[DFT-PBEsol] tetragonal Sc5Pt4Sn (P4/mmm), substitutional Zr on the Sc site (Zr(Sc)) (site 3 of 3), 1 of 20 replaced: energy of substitution = 0.50 eV
[DFT-PBEsol] Mg3Hg2Se5 (I-4m2): minimum optical phonon frequency ω_min at the Γ point (imaginary modes negative) = 19.84 1/cm
[HISS] tetragonal ZrIn2Al (100) surface (I4/mmm), thickness t = 4.1 Å (remark: doubtful): DOS within ~0.2 eV of E_F = 0.563 states/eV per atom
[r2SCAN+D3(BJ)] thortveitite-type Sc2Ge2O7, substitutional W on the Ge site (W(Ge)), 1 of 6 replaced: net spin magnetization integrated over the cell = 2 μB, highest spin magnetic moment among all atomic sites = 0.891 μB
[DFT-PBEsol] monoclinic Ba2CaB2S6 (100) surface (C2/m), thickness t = 5.0 Å: ionization potential (IP) = 4.21 eV
[N12] MgCo6GaC2 (Fm-3m), neutral Ga vacancy, 40-atom cell, from the pure elements (remark: doubtful: it includes the strain energy of another functional's geometry): defect formation enthalpy ΔH_f = 3.86 eV
[DFT-r2SCAN] cubic NbCo4Ni (F-43m), substitutional Hf on the Nb site (Hf(Nb)), 1 of 4 replaced: DOS within ~0.4 eV of E_F = 1.070 states/eV per atom, electron spin polarization in an energy window around E_F = -59.89 %, highest spin magnetic moment among all atomic sites = 1.773 μB
[BEEF-vdW] tetragonal Y8CuAu5Zn2 (I4/mmm) (remark: doubtful: it includes the strain energy of another functional's geometry): ΔE_mix vs. P4/mmm Y4Au3Zn and P4/mmm Y4Cu3Zn = -0.306 meV per atom
[DFT-HSE06] Ga2In2B2AsSb5 (Pmm2): calculated bandgap = 0.39 eV
[DFT-r2SCAN] cubic LiFe3C (Pm-3m) (remark: doubtful): elastic stiffness constant C11 = 51.36 GPa, elastic stiffness constant C12 = 179.9 GPa, elastic stiffness constant C44 = -79.16 GPa
[r2SCAN+SOC] tetragonal MgWRh2 (110) surface (P4/mmm), thickness t = 10.1 Å: surface energy σ = 2.10 J/m²
[HSE12s] Sr2AgO2Br (R-3m), (11-20) surface, 8.0 Å film: calculated bandgap = 3.47 eV